Calculated properties

In5As3PSb (space group P1) by MACE-MPA-0 (machine-learned potential) -> VRH shear modulus G 20.41 GPa, polycrystalline Young's modulus (Hill) 54.04 GPa, highest Γ-point phonon frequency of the simulation cell 296.1 1/cm, mixing energy relative to In5As4Sb and In5P4Sb in the I-4 structure -2.642 meV atom⁻¹, ν (Hill average) 0.324, empirically estimated Vickers hardness 3.082 GPa
BaZnP (barium zinc phosphide), (010)-cut slab, about 12 Å thick, orientation given in the ordered crystal's axes, with copper in place of the outermost zinc by HSEsol -> E_vac − E_VBM 2.95 eV
triclinic HfNb5C4 (hafnium niobium carbide) (space group P-1), Hf(Nb) (q = 0) defect (site 1 of 3), supercell size: 30 atoms by r2SCAN+SOC -> density of electronic states g(E) within roughly 0.4 eV on either side of the Fermi level 0.414 states/eV per atom
Co-Zn-Sn compound CoZnSn, (100)-cut slab, about 10 Å thick, orientation given in the ordered crystal's axes, with manganese in place of the outermost cobalt by PBEsol -> average distance from each atom to its closest neighbor 2.470 Å, height difference Δz between the highest and lowest atoms 8.887 Å, distance from a substituted site to the nearest host atom in the film 2.449 Å
monoclinic InGa2P3 (indium gallium phosphide) (space group P2), V(Ga) (q = 0) defect (site 2 of 3), 24-atom supercell, elemental reference states by LDA (remark: doubtful: it includes the strain energy of another functional's geometry) -> E_f 4.18 eV
rhombohedral ordered Sn0.25Ge0.75 (space group R3m) by PBEsol -> density of electronic states g(E) within roughly 0.4 eV on either side of the Fermi level 0.087 states/eV per atom
rhombohedral AgCuF6 (silver copper fluoride) (space group R-3) by PBEsol (remark: without LO-TO splitting) -> ω_max(Γ) 532 1/cm
Cd4HgS2Se3 (space group R3m), (11-20) surface, 6.4 Å film by PBEsol -> E_surf 0.35 J/m²